Tl3CeMn2Se6 in C2/m by r²SCAN+rVV10 -> minimum manganese–selenium bond distance d_min 2.65 angstrom, minimum cerium–selenium bond distance d_min 2.86 angstrom, minimum thallium–selenium bond distance d_min 3.17 angstrom
SnBiSb2 in P4/mmm by r²SCAN+rVV10 -> width of the photon-energy range with hyperbolic dispersion 0.00 eV, mean ε2 over 800–2500 nm (interband only, no Drude term) 67
LiMnOsO6 in C2 by HSE -> calculated E_gap 1.55 eV
K2GePoO6 in R3 by r²SCAN -> basal-plane hole effective mass 7.5 m_e